## SmPtAs (P6$_3$/mmc)
DFT (r2SCAN) results
electrons per atom (filled shells, Sm 5d): 2.1
band centre from the Fermi level (filled shells, Sm 5d): -3.18 eV
electrons per atom (filled shells, Pt 5d): 9.0
band centre from the Fermi level (filled shells, Pt 5d): -3.68 eV
electrons per atom (filled shells, As 4s): 1.5
band centre from the Fermi level (filled shells, As 4s): -11.92 eV

## Ca$_3$Ni$_2$Zn$_9$ (Immm)
DFT (r2SCAN) results
reflectance (450 nm): 61 %
reflectance (550 nm): 64 %
reflectance (633 nm): 65 %
reflectance (650 nm): 65 %

## Ag3Zn2Al6 (R-3m)
DFT (r2SCAN) results
mean Bader charge (Ag): -0.70 e
mean Bader charge (Zn): -0.53 e
mean Bader charge (Al): 0.53 e

## Y$_4$AuAl$_3$ (P4/mmm)
DFT (r2SCAN) results
formation energy: -0.55 eV/atom

## Tl$_2$CuF$_8$ (C2/m)
DFT (r2SCAN) results
computed band gap: 0.16 eV

## TlGa(SeO$_4$)$_2$ (C2/m)
DFT (r2SCAN) results
distance to the next valence band: 0.26 eV

## Cs$_4$AuSb (C2/c)
DFT (r2SCAN) results
volume: 50.2 Å³/atom

## LaPd2P (Cmcm)
DFT (r2SCAN) results
field gradient Vzz (La): -5.78 ×10²¹ V/m²
field gradient's asymmetry (La): 0.18
quadrupole coupling size (La): 28.8 MHz
highest NQR line (La): 6.15 MHz
field gradient Vzz (P): 1.38 ×10²¹ V/m²
field gradient's asymmetry (P): 0.05

## La$_3$Ni$_3$Bi$_4$ (I$\bar{4}$3d)
DFT (r2SCAN) results
states at the Fermi level: 0.94 per eV per atom

## La$_4$In$_2$O (I4/mmm)
DFT (r2SCAN) results
resistivity times mean free path along worst axis: 65.5 ×10⁻¹⁶ Ω m²

## NbPd$_9$Bi$_2$ (P4/mmm)
DFT (r2SCAN) results
quadrupole coupling size (Bi): 24.5 MHz
highest NQR line (Bi): 4.08 MHz

## C$_{16}$H$_{26}$N$_2$O$_7$ (P1)
r2SCAN+rVV10 shifted to the HSE06 gap results
onset of direct absorption at 1 per μm: 5.42 eV
computed onset above band gap: 0.03 eV
onset of direct absorption at 10 per μm: 5.74 eV
direct absorption at 589 nm: 0.00 per μm
efficiency of an ideal solar cell 0.5 μm thick by direct absorption: 0.0 %